| formula | symmetry | theory | energy of formation [eV per atom] |
|---|---|---|---|
| pyrochlore yttrium pyrogermanate | Fd-3m | HSE | -2.71 |
| KPt3P | P4mm | GGA-PBEsol | -0.39 |
| ZnNi2O3 | P-3m1 | r²SCAN | -1.28 |
| NbVO5 | Cm | r²SCAN+rVV10 | -2.68 |
| Zn3WN4 | P-43m | r²SCAN | -0.39 |
| Fe4W2O9 | Cc | r²SCAN+U | -1.75 |
| ScSbS3 | Pna2_1 | r²SCANh | -1.23 |
| YbTa2O6 | Pnma | r²SCAN | -3.29 |